First-principles data

ordered MoTe0.5S1.5, 2D sheet; DFT-LDA; ionization potential: 5.7 eV
molybdenum trioxide-II, 2D sheet, 2 layers; HSEsol; ionization potential: 9.6 eV; vs observed: MoO3 (Pnma): ionisation energy = 9.5 eV
silicon disulfide, film, in (110) orientation,, about 14 Å thick, with Se for the outermost S; GGA-PBE; ionization potential: 6.3 eV
monoclinic aluminum monoselenide (space group C2/m), 2D sheet, 4 layers; PBEsol+D3(BJ); ionization potential: 4.9 eV
hexagonal boron phosphide (space group P-6m2), 2D sheet, 2 layers; optB86b-vdW (remark: doubtful); ionization potential: 5.3 eV
diamond-cubic germanium(001) surface (space group Fd-3m), 17.3 Å film, hydrogen-capped; LAK; ionization potential: 4.7 eV
zinc tin antimonide, film, in (110) orientation,, about 9 Å thick, with As for the outermost Sb; GGA-PBE; ionization potential: 4.6 eV
monoclinic S5TeW3 (space group Cm), 2D sheet, 2 layers; DFT-LDA (remark: doubtful); ionization potential: 4.6 eV
zinc-blende cadmium sulfide(110) surface, 10.5 Å film; GGA-PBE; ionization potential: 6.0 eV; vs observed: CdS (phase not stated): ionisation energy = 6.7 eV (single crystal, (110) face, 1x1 surface)
monoclinic ordered AlP0.75As0.25(010) surface (space group Cm), 9.8 Å film; MS2; ionization potential: 5.9 eV
double perovskite Ba2CaMoO6(110) surface, 9.0 Å film; GGA-PBE; ionization potential: 5.2 eV
ScGaO3 (space group Pnma), (001) surface, 10.0 Å film; r2SCAN meta-GGA; ionization potential: 6.6 eV
rhombohedral ordered In0.6Al0.4P0.2As0.8(11-20) surface (space group R3m), 6.3 Å film; GGA-PBEsol; ionization potential: 5.1 eV
orthorhombic tin monoxide (space group Pnma), 2D sheet, 3 layers; HSE06 hybrid DFT; ionization potential: 5.5 eV; vs observed: SnO (P4/nmm): ionisation energy = 4.65 eV (film, p-type, measured in air, photoelectron spectroscopy in air)
cubic lithium arsenide(110) surface (space group Fm-3m), 6.5 Å film; vdW-DF; ionization potential: 4.0 eV
rhombohedral CdMnSe2(11-20) surface (space group R3m), 6.4 Å film; GGA-PBE; ionization potential: 4.8 eV
hexagonal S2ScTl(11-20) surface (space group P63/mmc), 9.3 Å film; HSE06 hybrid DFT; ionization potential: 4.7 eV
beta-GaInO3(100) surface, 6.3 Å film; DFT-LDA; ionization potential: 7.1 eV
chalcopyrite copper indium sulfide(110) surface, 3.9 Å film; revPBE; ionization potential: 5.3 eV; vs observed: CuInS2 (I-42d): ionisation energy = 5.05 eV
orthorhombic As2GaIn2Sb(010) surface (space group Imm2), 6.4 Å film; WC; ionization potential: 4.6 eV
rhombohedral AlInO3(11-20) surface (space group R3c), 7.8 Å film; GGA-PBE; ionization potential: 6.5 eV
S2Se4Sn3, 2D sheet; SCAN; ionization potential: 6.5 eV
AlTaO4 (space group C2/m), (001) surface, 18.6 Å film; GGA-PBE; ionization potential: 6.8 eV
trigonal ClMg2P(11-20) surface (space group P3m1), 7.9 Å film; GGA-PBEsol; ionization potential: 5.0 eV